Crystal, System, Theory, Remark, "Site-averaged root-mean-square width of the overall ESR hyperfine envelope from In, Ga and H nuclei (34 sites) [mT]", "SD of the complete ESR hyperfine pattern from In, Ga and H (minimum of 34 sites) [mT]", "Maximum standard deviation of the full EPR spectrum due to In, Ga and H hyperfine coupling among 34 sites [mT]", "Site-to-site scatter (1σ, 34 sites) in the standard deviation of the entire EPR pattern arising from In, Ga and H hyperfine interactions [mT]"
amorphous InGaZnO4 of low density (5.24 g/cm³), O vacancy (charge +1), HSE06 on r²SCAN geometries, not checked against measurements; a learned potential made the glass; such forms are almost never the stable ones; some sites may ionize in a larger cell; some sites aren't minima in HSE06, 195.1, 42.2, 609.4, 174.8